Calculated properties

* Mn₂Fe₃Ge in I4₁/amd: r2SCAN nearest neighbours (Fe–Ge) 2.57 Å, nearest neighbours (Mn–Fe) 2.57 Å
* Ba3LaPu2O9 in C2/m: r2SCAN nearest neighbours (Pu–O) 2.13 Å, nearest neighbours (La–O) 2.34 Å, nearest neighbours (Ba–O) 2.80 Å
* C13H15CuN3O5 in Pc: r²SCAN+rVV10 nearest neighbours (H–O) 0.98 Å, nearest neighbours (H–C) 1.08 Å, nearest neighbours (C–O) 1.25 Å, nearest neighbours (N–C) 1.33 Å, nearest neighbours (C–C) 1.39 Å, nearest neighbours (Cu–O) 1.95 Å
* Sc₂Mg₂Zn₁₅ in R3̄m: r2SCAN nearest neighbours (Zn–Zn) 2.49 Å, nearest neighbours (Mg–Zn) 2.68 Å, nearest neighbours (Sc–Zn) 3.05 Å
* Pt₂AuAl in P4/mmm: r2SCAN nearest neighbours (Pt–Al) 2.77 Å, nearest neighbours (Pt–Au) 2.77 Å
* SrMnIrSi₂ in I4̄m2: r2SCAN nearest neighbours (Ir–Si) 2.42 Å, nearest neighbours (Mn–Si) 2.42 Å, nearest neighbours (Sr–Si) 3.19 Å
* Mo₈Ga₄₀C in R3̄: r2SCAN nearest neighbours (Ga–C) 2.35 Å, nearest neighbours (Mo–Ga) 2.54 Å, nearest neighbours (Ga–Ga) 2.71 Å
* La2MgCo2 in P4/mbm: r2SCAN nearest neighbours (Co–Co) 2.27 Å, nearest neighbours (La–Co) 3.03 Å, nearest neighbours (Mg–Co) 3.21 Å
* AgGa in Pmmn: r2SCAN nearest neighbours (Ag–Ga) 2.79 Å
* K₂NaVS₄ in Pmn2₁: r²SCAN+rVV10 nearest neighbours (V–S) 2.14 Å, nearest neighbours (Na–S) 2.70 Å, nearest neighbours (K–S) 3.14 Å
* KOsOF₄ in C2/m: r2SCAN nearest neighbours (Os–O) 1.86 Å, nearest neighbours (Os–F) 1.92 Å, nearest neighbours (K–F) 2.73 Å
* Ba₂Pt₄SnSb₃ in P4̄m2: r2SCAN nearest neighbours (Pt–Sb) 2.71 Å, nearest neighbours (Pt–Sn) 2.71 Å, nearest neighbours (Ba–Pt) 3.54 Å
* VP₃ in Imm2: r2SCAN nearest neighbours (P–P) 2.14 Å, nearest neighbours (V–P) 2.37 Å
* potassium yttrium tetrafluoride in P3₁: r2SCAN nearest neighbours (Y–F) 2.16 Å, nearest neighbours (K–F) 2.56 Å
* Ba₃Bi₂WO₉ in P3̄c1: r2SCAN nearest neighbours (W–O) 1.93 Å, nearest neighbours (Bi–O) 2.21 Å, nearest neighbours (Ba–O) 2.66 Å
* SrCuPuO₅ in C2/c: r²SCAN+U nearest neighbours (Cu–O) 1.87 Å, nearest neighbours (Pu–O) 1.93 Å, nearest neighbours (Sr–O) 2.46 Å